DFT results

formula	symmetry	functional	volume per atom [Å³ per atom]
BaSiB₂Te₆	#1	HSEsol	28.0